| Crystal | Space group | Method | Volume per atom [Å3/atom] |
|---|---|---|---|
| Hg1 O4 V2 | I4_1/a | PBE+U | 12.8 |
| As1 Ga3 P1 Sb1 | P3m1 | PET-OMat-S (machine-learned potential) | 24.8 |